{"formula": "amorphous phase of In-Ga-Zn-O with 2:1:3 cation stoichiometry", "case": "O atom (neighbours Ga at 1.80 Å (which has 4 O), In at 2.05 Å (5 O), Zn at 2.08 Å (5 O); 2.51 Å from the defect) at an O vacancy holding two H (charge 0; as two H on metals; the missing O was bonded to 1 Ga and 3 Zn; nearest metals Zn at 1.9 Å, Zn at 2.0 Å, Zn at 2.5 Å, Ga at 3.2 Å and Zn at 3.3 Å)", "xc": "LAK ΔSCF on r2SCAN geometries", "remark": "not checked against measurements; a learned potential made the glass", "O 1s core-level binding energy shift relative to the O average in the defect-free film [eV]": -0.43}
{"formula": "(010)-oriented β-Ga2O3 with a hydroxylated surface (terminal OH: 5.8 × 10¹⁴ cm⁻², bridging OH: 5.8 × 10¹⁴ cm⁻²)", "case": "O atom (in C4H10GaO3; bonded to C and O) of the adsorbed product of the step O-GaEt2* + O3 → O-GaEt(CH2CH2-OOOH)* (earlier: GaEt3 binds at O-H and loses Et as C2H6), θ = 0.73 nm⁻²", "xc": "r2SCAN ΔSCF on r2SCAN+rVV10 geometries", "remark": "not checked against measurements; the product may have lower forms; less sure, as electrons probably drifted into a level that the hole pulls down", "O 1s binding energy shift relative to O bonded to O in gas-phase O3 [eV]": -3.19, "O 1s binding-energy shift due to final-state effects (relative to O bonded to O in O3 gas) [eV]": -2.29}
{"formula": "monoclinic HfO2(001) between Ti3AlC(001) electrodes", "case": "O atom (bonded to 1 Al at 1.90 Å and 2 Hf at 2.00 to 2.12 Å; 2.7 Å from the defect's centre; 1.9 Å into the monoclinic HfO2(001) from the electrode's outer plane) at a Ti vacancy (in the electrode's outer plane) in a stack", "xc": "r2SCAN ΔSCF", "remark": "atoms' shifts narrowly missed their lab check; one small model of the interface; atoms move off their sites; the stack's own moments are left out", "O 1s binding energy shift with respect to the same atom without the defect [eV]": 0.29}
{"formula": "amorphous In-Ga mixed oxide with a molar In-to-Ga ratio of 1:5", "case": "O atom (of a hydroxyl; neighbours Ga at 2.00 Å (which has 5 O), In at 2.22 Å (6 O), In at 2.32 Å (5 O); H at 0.991 Å; 0.99 Å from the defect) at interstitial H (charge +1; as a hydroxyl; nearest metals Ga at 2.5 Å, Ga at 2.6 Å, In at 2.8 Å, Ga at 2.8 Å and In at 2.9 Å)", "xc": "HSE06 ΔSCF on r2SCAN geometries", "remark": "a learned potential made the glass; without the cell's charged background, about 0.2 eV higher per unit of positive charge", "O 1s core-level binding energy shift relative to the O average in the defect-free film [eV]": 1.01}
{"formula": "fluorinated monoclinic HfO2(001) surface with 7.6 bridging F atoms per nm²", "case": "O atom (in C2H5O; bonded to C, and to Hf of the surface) of reacted Si(OEt)4 (split into C6H15O3Si (on Hf and O) and C2H5O (on Hf)), θ = 0.95 nm⁻²", "xc": "r2SCAN ΔSCF on r2SCAN+rVV10 geometries", "remark": "not checked against measurements; one of several forms of this termination; the surface is metastable, as it has a lower form; other products may be lower", "O 1s core-level shift relative to O bonded to C and Si in gas-phase TEOS [eV]": -1.12, "initial-state part of the O 1s shift (relative to O bonded to C and Si in gaseous Si(OEt)4) [eV]": 0.66, "final-state (screening) part of the O 1s shift (relative to O bonded to C and Si in gaseous Si(OEt)4) [eV]": -1.78}
{"formula": "hexagonal La2O3", "sg": "P-3m1", "case": "Al on La's site next to a vacancy of La, charge -3, atom: O with 1 Al at 1.78 Å and 3 La at 2.45 to 3.06 Å, 1.8 Å from the defect", "xc": "r2SCAN ΔSCF", "remark": "such values missed their lab check", "O 1s BE shift referenced to the same crystallographic site in the pristine host [eV]": -0.14, "O 1s XPS chemical shift vs. the mean of all oxygen sites in the defect-free crystal [eV]": 0.00, "initial-state O 1s binding-energy shift with respect to the corresponding site in the pristine crystal [eV]": -0.51, "final-state contribution to the O 1s core-level shift relative to the same site in the perfect crystal [eV]": 0.37}